Calculations on Al1 O3 Y1 (Imma) with vdW-DF3-opt1 yield a computed bandgap energy of 4.4 eV. With RPA@PBEsol, we obtain for VN (P-62m) (remark: doubtful: it includes the strain energy of another functional's geometry) a formation energy per atom of -1.0 eV/atom. In experiments on VN (B1, Fm-3m), the formation enthalpy is -217.3 kJ/mol. With MACE-MPA-0+D3(BJ) (machine-learned potential), we obtain for Ba3 O3 Sr1 (R3m) a Voigt–Reuss–Hill shear modulus of 9.26 GPa, a Young's modulus (Voigt–Reuss–Hill average) of 24.93 GPa, a maximum phonon frequency at Γ (simulation cell) of 335.4 1/cm, an alloy formation enthalpy from the P4̄3m parent compounds Ba₄O₃ and Sr₄O₃ of 0.869 meV atom⁻¹, a Poisson's ratio ν_H in the Hill approximation of 0.346 and a longitudinal acoustic velocity (polycrystalline average) of 3.029 km s⁻¹. Calculations on Cu2 Ga1 In1 Ti2 (P6̄m2) with DFT-PBEsol yield a lowest zone-centre optic mode frequency (negative when imaginary) of 34.18 1/cm.